Simulation summary

r²SCAN+rVV10//rev-vdW-DF2 run on loss of one Cl atom from adsorbed MoO2Cl2 to the Mo(110) surface, leaving MoO2Cl* and Cl*, at a C2H5 precoverage of 3.6 per nm², simulation cell of 1.12 nm² in the surface plane (remark: the same calculation in rev-vdW-DF2 missed its lab check on clean surfaces' barriers; it may split as it lands; no saddle, and the path may rise further) finished: proposed-path barrier height above the adsorbed initial state = 0.16 eV
ωB97M-V//ωB97X-D3(BJ) run on gas-phase dissociation MoO2(acac)2⁺ → MoO(acac)2⁺ + O, acac: acetylacetonato (remark: not checked against measurements) finished: dissociation energy (T = 0 K) = 2.59 eV